Computed values

Nitrogen on the oxygen sublattice at a threading edge dislocation with b = 1/3⟨11-20⟩ in ZnO (P6_3mc) (Burgers vector 1/3⟨11-20⟩, line along [0001], glide plane (1-100), core structure: 8 ring, one defect per 10.4 Å of line) was studied in r2SCAN meta-GGA, where its distance between nitrogen and its closest atom in the bulk, charge 0 equals 1.95 angstrom, its Löwdin charge of N in the bulk, charge state 0 equals -1.40 e, its local magnetic moment of N in the bulk host, charge state 0 (Hirshfeld partitioning) equals 0.48 μ_B and its V_rel in bulk (charge state 0) equals 0.2 Å³.
N_Si substitutional defect at a 30° Shockley partial with Si core in SiC (F-43m) (Burgers vector 1/6⟨112⟩, line along ⟨110⟩, glide plane (111), core structure: glide set, with its core atoms paired along the line, one defect per 12.3 Å of line) was studied in r2SCAN meta-GGA, where its distance between N and its closest neighboring atom at the core, charge +1 equals 1.59 angstrom, its Löwdin Q(N), core site, charge state +1 equals -0.17 e, its core-centre distance of the minimum-energy site, charge +1 equals 0.6 angstrom and its excess Voronoi volume of its most stable site in the clean dislocation core, for charge state +1 equals 11.1 %.